- B2 CoAl in Pm-3m: PBEsol+DMFT largest lasting magnetic moment of any d shell in the paramagnetic regime 0.146 Bohr magnetons, largest instantaneous d-shell magnetic moment 1.313 Bohr magnetons